Formula; Symmetry; Case; Functional; Remark; Result
Au5Ag; P-62m, #189; -; hybrid DFT (HSE06); -; average DOS within approximately ±0.2 eV of the Fermi level 0.239 states/eV per atom
C11b Cr2Al; I4/mmm; -2% uniaxial strain along [100]; DFT (LDA); -; "average DOS within approximately ±0.2 eV of the Fermi level 0.836 states/eV per atom; Fermi velocity averaged over the Fermi surface 2.800 10⁵ m/s; strain energy 4.985 meV per atom; longitudinal stress in uniaxial tension (+) or compression (−) -6.809 GPa"
LaCuP; P63/mmc, #194; same cell size and shape as LaRhP; hybrid DFT (HSE06); doubtful: the average over energy may be far from the value at the Fermi level itself, and can even change the other way; average DOS within approximately ±0.2 eV of the Fermi level 0.683 states/eV per atom
SrPtZn2Si; I4mm, #107; -; HISS; -; average DOS within approximately ±0.2 eV of the Fermi level 0.242 states/eV per atom
TaIrCoNi; I-4m2; -; DFT (r2SCAN); -; "average DOS within approximately ±0.2 eV of the Fermi level 0.689 states/eV per atom; Fermi velocity averaged over the Fermi surface 3.063 10⁵ m/s; spin polarization around the Fermi energy -38.16 %; maximum local spin moment 1.621 Bohr magnetons"
AlLaPt; P4/nmm, #129; -; DFT (PBEsol); -; "average DOS within approximately ±0.2 eV of the Fermi level 0.713 states/eV per atom; G_VRH 15.12 GPa; VRH Young's modulus 42.78 GPa; stiffness matrix element C11 125.8 GPa; stiffness matrix element C12 68.80 GPa; stiffness matrix element C13 74.83 GPa"
Zr3C2; P-3m1, #164; (11-20)-plane biaxial strain: -0.75%; hybrid DFT (HSE06); -; "average DOS within approximately ±0.2 eV of the Fermi level 0.423 states/eV per atom; strain energy 1.787 meV per atom; avg. in-plane stress (+ = tension) -2.466 GPa"
InTeS; Cmcm, #63; 4.5 GPa; DFT (r2SCAN); -; average DOS within approximately ±0.2 eV of the Fermi level 0.192 states/eV per atom
Ti6In2N; P-3m1, #164; -; vdW-DF2; -; average DOS within approximately ±0.2 eV of the Fermi level 1.286 states/eV per atom
SnGeTe; P4/nmm, #129; -; MS-PBEl; -; average DOS within approximately ±0.2 eV of the Fermi level 0.403 states/eV per atom
SrCaPt2Ge6; Amm2; on the lattice of BaSrPt2Ge6; hybrid DFT (HSE06); -; average DOS within approximately ±0.2 eV of the Fermi level 0.284 states/eV per atom
YHfAg4; Cmmm, #65; -; HSE12s; -; average DOS within approximately ±0.2 eV of the Fermi level 0.252 states/eV per atom
Ir5Ni; P4/mmm; -; DFT (r2SCAN); -; average DOS within approximately ±0.2 eV of the Fermi level 0.954 states/eV per atom
AuAs; Imma, #74; same cell size and shape as AuP; DFT (PBEsol); -; average DOS within approximately ±0.2 eV of the Fermi level 0.039 states/eV per atom
ScZr2MgN; P4/mmm, #123; -; rev-vdW-DF2; -; average DOS within approximately ±0.2 eV of the Fermi level 0.486 states/eV per atom
MnFe2; Cmcm; -; mBEEF; -; average DOS within approximately ±0.2 eV of the Fermi level 1.141 states/eV per atom
Ba2TiTaO6; P4/mmm, #123; -; DFT (PBEsol); -; "average DOS within approximately ±0.2 eV of the Fermi level 0.217 states/eV per atom; G_VRH 108.6 GPa; VRH Young's modulus 271.2 GPa; stiffness matrix element C11 318.2 GPa; stiffness matrix element C12 112.1 GPa; stiffness matrix element C13 102.5 GPa"
MgFeNi2C; P4/mmm, #123; uniaxially strained by -1.5% along [100], zero transverse strain; DFT (PBEsol); -; "average DOS within approximately ±0.2 eV of the Fermi level 0.484 states/eV per atom; maximum local spin moment 0.297 Bohr magnetons; strain energy 2.891 meV per atom; longitudinal stress in uniaxial tension (+) or compression (−) -6.058 GPa"
TaAg2Cu3; P4mm, #99; 8 GPa; DFT (LDA); -; average DOS within approximately ±0.2 eV of the Fermi level 0.476 states/eV per atom
Ti4Al3; I4/mmm, #139; -; DFT (PBEsol); -; "average DOS within approximately ±0.2 eV of the Fermi level 1.030 states/eV per atom; G_VRH 40.68 GPa; VRH Young's modulus 108.9 GPa; stiffness matrix element C11 217.1 GPa; stiffness matrix element C12 26.94 GPa; stiffness matrix element C13 95.46 GPa"
HfTiMoZn; F-43m, #216; -; AM05; -; "average DOS within approximately ±0.2 eV of the Fermi level 0.958 states/eV per atom; Fermi velocity averaged over the Fermi surface 3.073 10⁵ m/s"
VRh; Cmmm, #65; -; LAK; -; "average DOS within approximately ±0.2 eV of the Fermi level 0.509 states/eV per atom; Fermi velocity averaged over the Fermi surface 3.324 10⁵ m/s"
HfZrCu; P4/mmm, #123; -; hybrid DFT (HSE06); doubtful: the average over energy may be far from the value at the Fermi level itself, and can even change the other way; average DOS within approximately ±0.2 eV of the Fermi level 0.419 states/eV per atom
FeCo2PdN; P4/mmm, #123; +2.25% [110]/[001] shear strain; SCAN; -; "average DOS within approximately ±0.2 eV of the Fermi level 0.555 states/eV per atom; spin polarization around the Fermi energy -74.82 %; maximum local spin moment 3.027 Bohr magnetons"